Calculated properties

Formula & Symmetry & Method & Result \\
\hline
NaSr2C6S2 & R3m & DFT-r2SCAN & formation enthalpy -0.9 eV per atom \\
YbYHf$_{2}$Si$_{8}$C$_{3}$N$_{11}$ & #1 & DFT-r2SCAN & crystallographic density D$_x$ 5.87 g/cm³; signed distance to the hull of all other phases (positive above) 39 meV/atom; cohesive energy 6.32 eV per atom \\